Calculated properties

Zn$_{6}$S$_{2}$Se$_{3}$Te (space group Cm, #8), -3.6% uniaxial strain along [010] / PET-OMat-S (machine-learned potential) / strain-induced change in total energy: 7.577 meV per atom / uniaxial normal stress (compression negative): -2.936 GPa
RuPdSi (space group P$\bar{6}$2m, #189), +2% biaxial strain in the (0001) plane, other dimensions held / PBEsol (remark: doubtful) / strain-induced change in total energy: 16.11 meV per atom
MgZnO2 (space group P3m1), -0.75% biaxial strain in the (0001) plane / PBEsol+D3(BJ) / strain-induced change in total energy: 0.748 meV per atom / ⟨σ$_{∥}$⟩ (tension positive): -1.484 GPa
TaN (space group P63/mmc), -1.5% biaxial strain in the (0001) plane / PET-OMat-S (machine-learned potential) / strain-induced change in total energy: 10.74 meV per atom / ⟨σ$_{∥}$⟩ (tension positive): -10.91 GPa
NaCl-type lithium bromide, +3.6% shear strain between [001] and [110] / PET-OMat-S (machine-learned potential) / strain-induced change in total energy: 1.685 meV per atom / shear component of the stress tensor: 0.718 GPa
SnGe3 (space group P-4m2), +2% biaxial strain in the (100) plane, other dimensions held / PET-OMAD-S (machine-learned potential) / strain-induced change in total energy: 7.849 meV per atom / ⟨σ$_{∥}$⟩ (tension positive): 2.376 GPa
W$_{2}$Ta$_{2}$C$_{3}$N (space group Fmm2, #42), -4.5% biaxial strain in the (001) plane, other dimensions held / PET-MAD-S 1.6 (machine-learned potential) / strain-induced change in total energy: 106.2 meV per atom / ⟨σ$_{∥}$⟩ (tension positive): -39.38 GPa
CaAgGaSb2 (space group P3m1), +1% biaxial strain in the (0001) plane / MACE-MPA-0 (machine-learned potential) / strain-induced change in total energy: 1.326 meV per atom / ⟨σ$_{∥}$⟩ (tension positive): 0.745 GPa
Ti$_{3}$CN$_{2}$ (space group C2/m, #12), -1% biaxial strain in the (001) plane / PET-OMat-S (machine-learned potential) / strain-induced change in total energy: 3.339 meV per atom / ⟨σ$_{∥}$⟩ (tension positive): -5.542 GPa
In6WO12 (space group R-3), -1.5% biaxial strain in the (0001) plane / MACE-MPA-0 (machine-learned potential) / strain-induced change in total energy: 4.269 meV per atom / ⟨σ$_{∥}$⟩ (tension positive): -3.618 GPa
Cu$_{4}$Ag (space group C2/m, #12), +2% biaxial strain in the (100) plane, other dimensions held / MACE-MPA-0 (machine-learned potential) / strain-induced change in total energy: 8.313 meV per atom / ⟨σ$_{∥}$⟩ (tension positive): 4.724 GPa
GaInSSe (space group P$\bar{6}$m2, #187), -3% uniaxial strain along [0001], other dimensions held / LDA / strain-induced change in total energy: 3.881 meV per atom / uniaxial normal stress (compression negative): -1.644 GPa